Computed values

crystal, space group, system, method, remark, result
monoclinic HfO2, -, "tungsten–vacancy complex (WHf–VO), charge -2, spin 1, on the O site with 3 Hf at a mean 2.08 Å, about C1 symmetry, nucleus: Hf with 7 O at 2.05 to 2.26 Å, 3.73 Å from the atom with the most spin", PBEsol on HSE06 geometries, the ground state is unsure, net unpaired spin inside the atomic Voronoi polyhedron 0.013 electrons
"SiO2 (amorphous, OH surface density 4.1/nm²)", -, "etch step (*O)SiF3 + HF(g) + MeOH(g) → *OH + CH3OH(g) + SiF4(g) (HF breaking the last Si-O back bond, with MeOH as the proton's relay; once the site has reacted with 2 HF), at the Si that starts bonded to F at 1.56, F at 1.57, F at 1.57 and O at 1.60 Å, whose 1.60 Å bond breaks, 1.45 nm² cell", r²SCAN+rVV10, "this method missed its lab check on barriers; a higher saddle may lie on the way; a lower path may exist; one patch of a glass that a learned potential made; one site of one small amorphous model; the saddle covers only a later part of the step; the saddle covers only part of the step; the surface is metastable, as it has a lower form", ΔE‡_rev (from an intermediate) 0.52 eV
Ru, P63/mmc, "randomly placed Nb atoms on Ru sites, 12.0 per 100 lattice sites", DFT (PBEsol), -, "r.m.s. atomic displacement √⟨u²⟩ relative to the lattice sites 0.06 Å; ε₁,max over all cells, relative to the perfect crystal at equal volume, ±2 points 0.4 %"
alpha-Al2O3, R-3c, "cadmium-for-aluminum substitution (CdAl), charge 0, spin 1/2, about C1 symmetry, nucleus: Cd with 6 O at 2.03 to 2.23 Å, part of the defect, 2.18 Å from the atom with the most spin", DD-PBE0 on HSE06 geometries, -, net unpaired spin inside the atomic Voronoi polyhedron 0.137 electrons
diffusion of the B interstitial or interstitialcy along the Σ5 (310)[001] symmetric tilt grain boundary in diamond-cubic Si, -, charge 0, r2SCAN meta-GGA, "not checked against measurements; a filled level lies in the conduction band, so the defect's own charge may not be the cell's", "migration barrier along the easiest direction, referenced to bulk 0.51 eV; migration barrier in the easiest direction minus the bulk's, plus the segregation energy -0.54 eV"
gas-phase dissociative ionization e⁻ + ZrF2(NMe2)2 → ZrF2(NMe2) + NMe2⁺ (rearranged) + 2 e⁻, -, -, B2GP-PLYP-D3(BJ)//ωB97X-D3(BJ), not checked against measurements, thermodynamic threshold (T = 0 K) 9.57 eV